substitutional Ir at the Co site 4.1 Å below the Al/Co-terminated CoAl(110) surface / rev-vdW-DF2 / height h of Ir above the top atoms of the bare surface: -4.11 angstrom / distance of Ir from the ideal lattice position: 0.03 angstrom / d_min(Ir–Al): 2.51 angstrom / d_min(Ir–Co): 2.84 angstrom / Bader charge on Ir: -3.04 e / greatest distance moved by a host atom: 0.09 angstrom
one iridium atom incorporated on the aluminum sublattice of RuAl at 4.2 Å below the Al/Ru-terminated (110) face / rev-vdW-DF2 / height h of Ir above the top atoms of the bare surface: -4.21 angstrom / distance of Ir from the ideal lattice position: 0.01 angstrom / d_min(Ir–Ru): 2.61 angstrom / d_min(Ir–Al): 2.97 angstrom / Bader charge on Ir: -0.51 e / greatest distance moved by a host atom: 0.08 angstrom
Ir in place of one Zr atom 1.1 Å below the Si-terminated ZrSi2(021) surface, axes c < a < b / rev-vdW-DF2 / height h of Ir above the top atoms of the bare surface: -1.54 angstrom / distance of Ir from the ideal lattice position: 0.57 angstrom / d_min(Ir–Si): 2.40 angstrom / Bader charge on Ir: -1.26 e / greatest distance moved by a host atom: 0.66 angstrom